AgCu2AsSe4 [P-42m] was studied in MACE-MPA-0 (machine-learned potential), where its volume equals 26.3 Å³/atom.